DFT results

gaseous TiF4(AsH3) by PBE0-D3(BJ) -> Ti-F distance (centre to ligand) 1.753 Å, Ti-As distance (centre to ligand) 3.098 Å, intrinsic atomic orbital charge on the central Ti 1.74 e, Bader charge on the central Ti 2.47 e
saddle point of the gas-phase TiF$_{4}$ + HN(CH$_{3}$)$_{2}$ → Ti(N(CH$_{3}$)$_{2}$)F$_{3}$ + HF protolysis step, singlet pathway by ωB97X-D3(BJ) -> Ti-F distance (breaking bond) 2.50 Å, Ti-F Mayer bond order (breaking bond) 0.25, H-N distance (breaking bond) 1.62 Å, H-N Mayer bond order (breaking bond) 0.14, Ti-N distance (forming bond) 1.91 Å, Ti-N Mayer bond order (forming bond) 0.95